Task: estimate the r²SCAN ΔSCF on HSE06 geometries result for an N atom (bonded to 1 H at 1.05 Å, 1 N at 1.52 Å and 2 Si at 1.92 to 1.96 Å; 1.5 Å from the defect's centre; 2.2 Å into the amorphous Si3N4 from the interface at the metal face (0001) of Al0.25Ga0.75N) at an N dangling bond (backed by two Si and one Ga) (charge +1; 1.4 Å into the amorphous Si3N4 from the interface at the metal face (0001) of Al0.25Ga0.75N) in a stack of Si3N4 on polar-face Al0.25Ga0.75N (remark: atoms' shifts narrowly missed their lab check; one small model of the interface; includes this model's interface dipole).
Answer: N 1s core-level shift (CLS) from the mean binding energy inside the Al0.25Ga0.75N in the absence of the defect 3.67 eV

Task: estimate the RPBE ΔSCF on r²SCAN+rVV10 geometries result for an N atom (in NH2; bonded to 2 H, and to 2 Cu of the surface) of the adsorbed product of the step NH3 → NH2* + H* (NH3 dissociates at a bond to H) on bare Cu(111) surface (coverage 1.14 per nm²) (remark: not checked against measurements; the product may have lower forms).
Answer: E_B(N 1s) + Φ(adsorbate-free surface) − E_B(N 1s of N bonded to 3 H in gas-phase NH3) -3.33 eV

Q: What does HSE06 ΔSCF on r²SCAN+rVV10 geometries give for an N atom (bonded to H, C and Si) of intact adsorbed SiH2(NHtBu)2 on amorphous InGaZnO4 with 6.9 OH groups/nm² (coverage 0.43 per nm²) (remark: not checked against measurements; one small patch, and a learned potential made the glass; the surface is metastable, as it has a lower form; a bond of the surface opens)?
A: The core-level N 1s binding-energy shift (relative to N bonded to H, C and Si in gaseous SiH2(NHtBu)2) is -1.09 eV.

Task: estimate the r²SCAN ΔSCF on r²SCAN+rVV10 geometries result for an N atom (in C16H41HfN4; bonded to H, 2 C and Hf) of reacted Hf(NEt2)4 (turned into C16H41HfN4 (with H from the slab, on O)) on amorphous Al2O3 with 7.2 OH groups/nm² (coverage 0.45 per nm²) (remark: not checked against measurements; one small patch, and a learned potential made the glass; the surface is metastable, as it has a lower form; other products may be lower).
Answer: N 1s BE shift from N bonded to 2 C and Hf in gas-phase TDEAH precursor 1.70 eV, initial-state part of the N 1s shift (relative to N bonded to 2 C and Hf in gaseous Hf(NEt2)4) 1.68 eV and final-state (screening) part of the N 1s shift (relative to N bonded to 2 C and Hf in gaseous Hf(NEt2)4) 0.02 eV

Q: What does PBEsol ΔSCF on r²SCAN geometries give for a Re-for-Ga substitution in wurtzite GaN (charge 0, atom: N with 3 Ga at 1.94 to 1.95 Å and 1 Re at 2.00 Å, 2.0 Å from the defect) (remark: such values missed their lab check)?
A: The N 1s XPS chemical shift relative to the defect-free host is 0.10 eV.

Q: What does HSE06 ΔSCF on r²SCAN+rVV10 geometries give for an N atom (in C11H24HfN3; bonded to 2 C and Hf; N-C 1.43 to 1.44 Å, N-Hf 2.10 Å) of reacted HfCp(NMe2)3 (turned into C11H24HfN3 (with H from the slab, on O)) on (-111)-oriented monoclinic ZrO2 after surface hydroxylation (4.5 × 10¹⁴ OH/cm² in bridging sites) (coverage 0.75 per nm²) (remark: not checked against measurements; other products may be lower)?
A: The N 1s CLS referenced to N bonded to 2 C and Hf in free CpHf(NMe2)3, average of 3 like atoms is -0.83 eV.

Q: What does HSE06 ΔSCF on r²SCAN+rVV10 geometries give for an N atom (bonded to 2 C and Al) of intact adsorbed Al(NMe2)3 on amorphous HfO2 with 6.7 OH groups/nm² (coverage 0.84 per nm²) (remark: not checked against measurements; one small patch, and a learned potential made the glass; at best metastable, as a reacted form is lower)?
A: The N 1s core-electron binding energy shift (ΔCEBE) from N bonded to 2 C and Al in an isolated Al(NMe2)3 molecule is -0.97 eV.

Task: estimate the HSE06 ΔSCF on r²SCAN+rVV10 geometries result for an N atom (bonded to 2 C and Si, and to Zn of the surface) of intact adsorbed SiMe3(NMe2) on fluorinated ZnO(10-10) (wurtzite) with F at 11.9 per nm² (coverage 0.75 per nm²) (remark: not checked against measurements; the surface is metastable, as it has a lower form; a bond of the surface opens).
Answer: N 1s core-electron binding energy (CEBE) relative to that of N with 2 C and one Si as bonded neighbours in the free Me3SiNMe2 molecule 2.48 eV

Q: What does LAK ΔSCF on r²SCAN geometries give for an N atom (bonded to 6 Ti at 2.05 to 2.11 Å; 3.0 Å from the defect's centre; 1.1 Å into the electrode from the electrode's outer plane that the polarization points towards) at F on N's site (1.0 Å into the electrode from the electrode's outer plane that the polarization points towards) in a stack of TiN(111)/orthorhombic Hf0.5Zr0.5O2/TiN(111) stack with 5.6 additional O atoms per nm² (remark: atoms' shifts narrowly missed their lab check; one small model of the interface; the oxide has a head-to-head domain wall)?
A: The N 1s chemical shift relative to the same atom in the absence of the defect is 0.25 eV.

Task: estimate the r²SCAN ΔSCF on HSE06 geometries result for an N atom (bonded to 2 Si at 1.61 to 1.64 Å with an angle of 117°; 0.0 Å from the defect's centre; 4.4 Å into the amorphous Si3N4 from the interface) at an N dangling bond (backed by two Si) (charge -1; 4.4 Å into the amorphous Si3N4 from the interface) in a stack of SiO2/Si3N4 stack (remark: atoms' shifts narrowly missed their lab check; one small model of the interface).
Answer: N 1s chemical shift relative to the same atom in the absence of the defect -2.92 eV

Q: What does RPBE ΔSCF on r²SCAN+rVV10 geometries give for an N atom (in C2H6N; bonded to 2 C, and to Ir of the surface) of the adsorbed product of the step Ta(NMe2)5 → Ta(NMe2)4* + NMe2* on bare Ir(111) surface (coverage 0.98 per nm²) (remark: not checked against measurements; the product may have lower forms)?
A: The core-level N 1s binding-energy shift (relative to N bonded to 2 C and Ta in gaseous Ta(NMe2)5, a mean over 5 such atoms, after adding the adsorbate-free surface's work function) is 0.08 eV.

Task: estimate the HSE06 ΔSCF on r²SCAN+rVV10 geometries result for an N atom (in C8H25HfN4; bonded to 2 C and Hf; one of 3 alike) of reacted Hf(NMe2)4 (turned into C8H25HfN4 (with H from the slab, on O)) on Si0.5Ge0.5(100), with OH on each dimer's Si and H on its Ge, on alternate sides of the row (coverage 0.82 per nm²) (remark: not checked against measurements; one random arrangement of the alloy; other products may be lower).
Answer: N 1s binding energy minus that of N bonded to 2 C and one Hf in Hf(NMe2)4 gas -0.87 eV